First-principles data

Within r2SCAN-D4/SMD//B3LYP-D4 with no outer waters, the aqueous conversion of [Zr(C6H4NO2)(OH)(H2O)5]²⁺ (dodecahedral, singlet, ligand bound by 1 carboxyl O and 1 ring N) to [Zr(C6H4NO2)(OH)(H2O)4]²⁺ (pentagonal bipyramidal, singlet, ligand bound by 1 carboxyl O and 1 ring N) (balanced by liquid water; ligand, in any protonation state: picolinate) (remark: not checked against measurements) is found to have a standard Gibbs energy change at 25 °C of -8.1 kJ/mol.
Within DFT (r2SCAN), a substitutional manganese impurity (Mn<sub>Ag</sub>) in Ag (space group No. 225) (supercell size: 108 sites) is found to have a Bader charge of Mn of 0.82 e, a shortest Mn-Ag distance of 2.89 Å, a displacement of Mn off the lattice site of 0.00 Å, a coordination number of Mn of 12, a relaxation volume of -1.4 Å³ and an isotropic value of the elastic dipole tensor of -0.9 eV.